Calculated properties

Formula  Space group  Case  Functional  Result
HfCo4Al3  P4/mmm  -  r2SCAN  magnetic moment 0.00 μB/atom
Rb4PtO2  R-3m  -  r²SCAN+SOC  valence spin splitting 0.00 meV; valence spin splitting coefficient α 0.00 eV Å; conduction spin splitting 0.00 meV; conduction spin splitting coefficient α 0.00 eV Å
Rb3UF8  I4/mmm  -  r²SCAN+U  site moments (U) 0.87 μB
PtV3O9  C2/c  -  r2SCAN  log moment slope with log volume 0.09; hydrostatic bulk modulus 40.7 GPa
Sc3SnCN  P-3m1  tin-119 Mössbauer spectra  r2SCAN  isomer shift against CaSnO3 or SnO2 (Sn) 2.24 mm/s; quadrupole splitting (Sn) 3.09 mm/s; field gradient Vzz (Sn) -37.2 ×10²¹ V/m²; field gradient's asymmetry (Sn) 0.00
Cs2SiOS2  P-1  -  r²SCAN+rVV10  electrons per atom (filled shells, Cs 5p) 6.0; band centre from the valence band top (filled shells, Cs 5p) -7.45 eV; electrons per atom (filled shells, Si 3p) 1.5; band centre from the valence band top (filled shells, Si 3p) -5.44 eV; electrons per atom (filled shells, O 2p) 5.1; band centre from the valence band top (filled shells, O 2p) -4.06 eV
Ca2Co2Rh2IrB4  Fmmm  -  r2SCAN  interband ε2 (0.5 eV) 15; interband ε2 (0.75 eV) 25; interband ε2 (1 eV) 25; interband ε2 (1.25 eV) 27; interband ε2 (1.5 eV) 26; interband ε2 (2 eV) 14
RbCuWS4  P2_1/m  -  r²SCAN+rVV10  field gradient Vzz (Rb) -0.89 ×10²¹ V/m²; field gradient's asymmetry (Rb) 0.24; quadrupole coupling size (Rb) 2.88 MHz; highest NQR line (Rb) 1.45 MHz; field gradient Vzz (Cu) -1.65 ×10²¹ V/m²; field gradient's asymmetry (Cu) 0.26